Calculated properties

[r2SCAN+rVV10] SrSbAsO6 (11-20) (space group P312), 10.2 Å film: electron affinity χ = 4.48 eV